DFT results

PbGeI4 (C2/m)
functional: GLLB-SC
hole mass (harmonic mean over directions): 0.773 m_e

ZrHfSiO6 (P2), +3% strain applied along the [010] axis
functional: DFT (PBEsol)
remark: doubtful
hole mass (harmonic mean over directions): 2.401 m_e

In6Ga2Se5S3 (Pm), -2.4% biaxial strain in the (001) plane, other dimensions held
functional: PBE+D3(BJ)
hole mass (harmonic mean over directions): 0.257 m_e
energy relative to the unstrained cell: 9.955 meV/atom
mean in-plane stress, positive in tension: -2.517 GPa

rhombohedral KNbO3, (0001)-plane biaxial strain: +1.6%, cell clamped out of plane
functional: WC
hole mass (harmonic mean over directions): 1.755 m_e

rock-salt BaSe
functional: DFT (r2SCAN)
hole mass (harmonic mean over directions): 0.508 m_e

ordered W0.5Mo0.5S2 (R3m)
functional: GFN1-xTB (tight binding)
remark: doubtful: it relaxed to a cell whose proportions differ from the given one's by over 8%
hole mass (harmonic mean over directions): 0.663 m_e

Al4B3P7 (Cm), +0.5% biaxial strain parallel to (001)
functional: DFT (PBE)
remark: doubtful
hole mass (harmonic mean over directions): 0.350 m_e

LaYSc2O6 (Pm), under 4.5 GPa
functional: DFT (PBE)
hole mass (harmonic mean over directions): 2.447 m_e

In2AlBN4 (Pm)
functional: DFT-LDA
remark: doubtful
hole mass (harmonic mean over directions): 0.952 m_e

Al2BN3 (P3m1), at 4 GPa
functional: vdW-DF-cx
hole mass (harmonic mean over directions): 0.819 m_e

SiO2 (Fd-3m), +1.2% uniaxial strain along [001]
functional: GLLB-SC
remark: doubtful
hole mass (harmonic mean over directions): 1.780 m_e

SnGeSSe (Pmc21), -1% biaxial strain in the (001) plane
functional: rev-vdW-DF2
hole mass (harmonic mean over directions): 0.328 m_e
energy relative to the unstrained cell: 1.416 meV/atom
mean in-plane stress, positive in tension: -0.904 GPa